We ran r²SCAN+rVV10 on cubic Cs$_3$SbO$_3$ (P2$_1$3) and found that its valence-band separation E$_{v1}$ − E$_{v2}$ is 0.00 eV.

When monoclinic cesium gold sulfide (CsAuS$_3$) (C2/c) is calculated with r²SCAN+rVV10, the valence-band separation E$_{v1}$ − E$_{v2}$ is 0.00 eV.

We ran r2SCAN on braggite PdPt$_3$S$_4$ and found that its valence-band separation E$_{v1}$ − E$_{v2}$ is 0.00 eV.

When Zr3SiO8 (I-42m) is calculated with r2SCAN, the valence-band separation E$_{v1}$ − E$_{v2}$ is 0.00 eV.